Crystal, Symmetry, Theory, Remark, Formation energy from the elements [eV per atom]
Cd2SSe, P-4m2, SCAN, doubtful: it includes the strain energy of another functional's geometry, -0.73